Within r2SCAN + SOC, holes in type-II clathrate germanium (remark: The undoped crystal's own electrons and holes change the coefficient by 10 μV/K or more up to 10¹⁸ per cm³ at 900 K, and the second set's often at heavier doping and lower temperature too. Those values hang on the gap, and on giving electrons and holes the same relaxation time. r2SCAN usually makes a gap too narrow. In the DFT code and without spin-orbit coupling, HSE06 gives these bands a gap of 1.43 eV) is found to have a Seebeck coefficient at 600 K (doping 1e+18 per cm³) of 675 μV/K, a Seebeck coefficient at 600 K (doping 1e+19 per cm³) of 477 μV/K, a Seebeck coefficient at 600 K (doping 1e+20 per cm³) of 284 μV/K and a Seebeck coefficient at 600 K (doping 1e+21 per cm³) of 122 μV/K.
Electrons in BaZrO3 in Imma was studied in r2SCAN + SOC, where its Seebeck coefficient at 600 K (doping 1e+18 per cm³) equals -635 μV/K, its Seebeck coefficient at 600 K (doping 1e+19 per cm³) equals -437 μV/K, its Seebeck coefficient at 600 K (doping 1e+20 per cm³) equals -248 μV/K and its Seebeck coefficient at 600 K (doping 1e+21 per cm³) equals -98 μV/K.
Within r2SCAN + SOC, electrons in Ge5Te4S in Imm2 (remark: The undoped crystal's own electrons and holes change the coefficient by 10 μV/K or more up to 10¹⁹ per cm³ at 600 K and up to 10²⁰ at 900 K, and the second set's often at heavier doping and lower temperature too. Those values, of which some even have their sign reversed, hang on the gap, and on giving electrons and holes the same relaxation time. r2SCAN usually makes a gap too narrow. HSE06 gives these bands a gap of 0.47 eV) is found to have a Seebeck coefficient at 600 K (doping 1e+18 per cm³) of 82 μV/K, a Seebeck coefficient at 600 K (doping 1e+19 per cm³) of -298 μV/K, a Seebeck coefficient at 600 K (doping 1e+20 per cm³) of -225 μV/K and a Seebeck coefficient at 600 K (doping 1e+21 per cm³) of -108 μV/K.
Within HSE06 + SOC, holes in Pt₄SeS₃ in P4̄m2 is found to have a Seebeck coefficient at 600 K (doping 1e+18 per cm³) of 661 μV/K, a Seebeck coefficient at 600 K (doping 1e+19 per cm³) of 465 μV/K, a Seebeck coefficient at 600 K (doping 1e+20 per cm³) of 288 μV/K and a Seebeck coefficient at 600 K (doping 1e+21 per cm³) of 153 μV/K.
Within HSE06 + SOC, negative charge carriers (e⁻) in Al₂S₃ (aluminum sulfide) in I4₁/amd is found to have a Seebeck coefficient at 600 K (doping 1e+18 per cm³) of -520 μV/K, a Seebeck coefficient at 600 K (doping 1e+19 per cm³) of -328 μV/K, a Seebeck coefficient at 600 K (doping 1e+20 per cm³) of -164 μV/K and a Seebeck coefficient at 600 K (doping 1e+21 per cm³) of -48 μV/K.
Within r2SCAN + SOC, negative charge carriers (e⁻) in β-tin tetraborate is found to have a Seebeck coefficient at 600 K (doping 1e+18 per cm³) of -536 μV/K, a Seebeck coefficient at 600 K (doping 1e+19 per cm³) of -340 μV/K, a Seebeck coefficient at 600 K (doping 1e+20 per cm³) of -159 μV/K and a Seebeck coefficient at 600 K (doping 1e+21 per cm³) of -34 μV/K.
Negative charge carriers (e⁻) in Ba₄PdO₆ in R3̄c was studied in r2SCAN + SOC, where its Seebeck coefficient at 600 K (doping 1e+18 per cm³) equals -801 μV/K, its Seebeck coefficient at 600 K (doping 1e+19 per cm³) equals -602 μV/K, its Seebeck coefficient at 600 K (doping 1e+20 per cm³) equals -403 μV/K and its Seebeck coefficient at 600 K (doping 1e+21 per cm³) equals -201 μV/K.
Within r2SCAN + SOC, holes in Ag₂HgSnTe₂S₂ in C2 (remark: The undoped crystal's own electrons and holes change the coefficient by 10 μV/K or more up to 10¹⁸ per cm³ at 300 K, up to 10¹⁹ at 600 K and up to 10²⁰ at 900 K, and the second set's often at heavier doping and lower temperature too. Those values, of which some even have their sign reversed, hang on the gap, and on giving electrons and holes the same relaxation time. r2SCAN usually makes a gap too narrow. HSE06 gives these bands a gap of 0.58 eV) is found to have a Seebeck coefficient at 600 K (doping 1e+18 per cm³) of -95 μV/K, a Seebeck coefficient at 600 K (doping 1e+19 per cm³) of 248 μV/K, a Seebeck coefficient at 600 K (doping 1e+20 per cm³) of 255 μV/K and a Seebeck coefficient at 600 K (doping 1e+21 per cm³) of 117 μV/K.
Within HSE06 + SOC, holes in vacancy-ordered double perovskite cesium hexachlorostannate is found to have a Seebeck coefficient at 600 K (doping 1e+18 per cm³) of 795 μV/K, a Seebeck coefficient at 600 K (doping 1e+19 per cm³) of 597 μV/K, a Seebeck coefficient at 600 K (doping 1e+20 per cm³) of 398 μV/K and a Seebeck coefficient at 600 K (doping 1e+21 per cm³) of 203 μV/K.
Within HSE06 + SOC, holes in InPO₄ (indium phosphate) in Pnma is found to have a Seebeck coefficient at 600 K (doping 1e+18 per cm³) of 762 μV/K, a Seebeck coefficient at 600 K (doping 1e+19 per cm³) of 563 μV/K, a Seebeck coefficient at 600 K (doping 1e+20 per cm³) of 366 μV/K and a Seebeck coefficient at 600 K (doping 1e+21 per cm³) of 174 μV/K.
Holes in BeGeSb₂ in I4̄2d was studied in HSE06 + SOC, where its Seebeck coefficient at 600 K (doping 1e+18 per cm³) equals 287 μV/K, its Seebeck coefficient at 600 K (doping 1e+19 per cm³) equals 286 μV/K and its Seebeck coefficient at 600 K (doping 1e+20 per cm³) equals 126 μV/K.
Within HSE06 + SOC, negative charge carriers (e⁻) in CaCu₂O₄ in Pmna is found to have a Seebeck coefficient at 600 K (doping 1e+18 per cm³) of -780 μV/K, a Seebeck coefficient at 600 K (doping 1e+19 per cm³) of -581 μV/K, a Seebeck coefficient at 600 K (doping 1e+20 per cm³) of -384 μV/K and a Seebeck coefficient at 600 K (doping 1e+21 per cm³) of -190 μV/K.
Within HSE06 + SOC, holes in Ba₂ZnO₃ in C2/c is found to have a Seebeck coefficient at 600 K (doping 1e+18 per cm³) of 768 μV/K, a Seebeck coefficient at 600 K (doping 1e+19 per cm³) of 570 μV/K, a Seebeck coefficient at 600 K (doping 1e+20 per cm³) of 371 μV/K and a Seebeck coefficient at 600 K (doping 1e+21 per cm³) of 174 μV/K.
Within HSE06 + SOC, negative charge carriers (e⁻) in BaTa₂O₆ (barium metatantalate) in Pmma is found to have a Seebeck coefficient at 600 K (doping 1e+18 per cm³) of -619 μV/K, a Seebeck coefficient at 600 K (doping 1e+19 per cm³) of -421 μV/K, a Seebeck coefficient at 600 K (doping 1e+20 per cm³) of -226 μV/K and a Seebeck coefficient at 600 K (doping 1e+21 per cm³) of -64 μV/K.
Negative charge carriers (e⁻) in stannite-type Cu₂ZnGeTe₄ was studied in r2SCAN + SOC (remark: The undoped crystal's own electrons and holes change the coefficient by 10 μV/K or more up to 10²⁰ per cm³ at 300 K, up to 10²⁰ at 600 K and up to 10²⁰ at 900 K, and the second set's often at heavier doping and lower temperature too. Those values hang on the overlap, and on giving electrons and holes the same relaxation time. r2SCAN can close a real gap. HSE06 gives these bands a gap of 0.22 eV), where its Seebeck coefficient at 600 K (doping 1e+18 per cm³) equals -8 μV/K, its Seebeck coefficient at 600 K (doping 1e+19 per cm³) equals -12 μV/K, its Seebeck coefficient at 600 K (doping 1e+20 per cm³) equals -42 μV/K and its Seebeck coefficient at 600 K (doping 1e+21 per cm³) equals -52 μV/K.
Within r2SCAN + SOC, electrons in PtS2 in R-3m is found to have a Seebeck coefficient at 600 K (doping 1e+18 per cm³) of -685 μV/K, a Seebeck coefficient at 600 K (doping 1e+19 per cm³) of -487 μV/K, a Seebeck coefficient at 600 K (doping 1e+20 per cm³) of -297 μV/K and a Seebeck coefficient at 600 K (doping 1e+21 per cm³) of -150 μV/K.